Within PBEsol, In₅AlP₄As₂ (#156) is found to have a G_VRH of 31.53 GPa, an E_Hill of 81.47 GPa, an elastic modulus C11 of 113.4 GPa, an elastic modulus C12 of 44.12 GPa and an elastic modulus C13 of 37.09 GPa. Within PET-OMat-S (machine-learned potential), Hg₂SnSiP₄ (#82) is found to have a G_VRH of 31.36 GPa, an E_Hill of 80.53 GPa, an elastic modulus C11 of 91.15 GPa, an elastic modulus C12 of 45.58 GPa, an elastic modulus C13 of 49.92 GPa and an elastic modulus C33 of 85.59 GPa. Within PET-MAD-S 1.6 (machine-learned potential), Li₂ZnGeS₄ (#121) is found to have a G_VRH of 23.08 GPa, an E_Hill of 59.62 GPa, an elastic modulus C11 of 71.58 GPa, an elastic modulus C12 of 47.38 GPa, an elastic modulus C13 of 33.24 GPa and an elastic modulus C33 of 62.88 GPa. Within PET-MAD-S 1.6 (machine-learned potential), YMgLaAg (#216) is found to have a G_VRH of 18.39 GPa, an E_Hill of 48.41 GPa, an elastic modulus C11 of 56.16 GPa, an elastic modulus C12 of 37.81 GPa, an elastic modulus C44 of 29.20 GPa and a Poisson's ratio (Voigt–Reuss–Hill average) of 0.316.